DFT results

Compound & System & Method & Remark & Thermodynamic threshold energy at 0 K [eV] \\
\hline
electron-impact ionization of the gaseous tetrahydrofuran adduct of Mo(CO)5 yielding the THF cation, neutral Mo(CO)5 and 2 electrons & thf: tetrahydrofuran & r2SCAN-D4//ωB97X-D3(BJ) & not checked against measurements & 10.05 \\